DFT results

With PBEsol on HSE06 geometries, we obtain for a substitutional Mg impurity at the In site paired with a F interstitial defect in cubic In2O3 (charge -1, spin 1/2, on the In site with 6 O at a mean 2.18 Å, about C1 symmetry, nucleus: In with 6 O at 2.15 to 2.28 Å and 1 F at 2.16 Å, 2.18 Å from the atom with the most spin) (remark: a lower, rearranged state exists) a ¹¹⁵In nuclear quadrupole coupling constant of -104 MHz and a N↑ − N↓ in the atom's Voronoi cell of -0.004 electrons.